Simulation summary

1. KNaHgTe2 (space group #119): hybrid DFT (HSE06) computed smallest direct gap 0.897 eV
2. WNi4Cu (space group #216): WC (remark: doubtful: it includes the strain energy of another functional's geometry) E_form 0.03 eV/atom
3. AgZn2I5 (space group P1), at 3 GPa: DSH computed smallest direct gap 3.854 eV
4. VWCu2 (space group Cmmm): WC computed bandgap energy 0.00 eV